Sc<sub>4</sub>Nb<sub>4</sub>Sn<sub>3</sub>Ge [#107] was studied in DFT-PBEsol (remark: doubtful: the cell and its end members may not have kept one structure), where its formation energy referenced to the P4/nmm phases of ScNbGe and ScNbSn equals 13.89 meV/atom.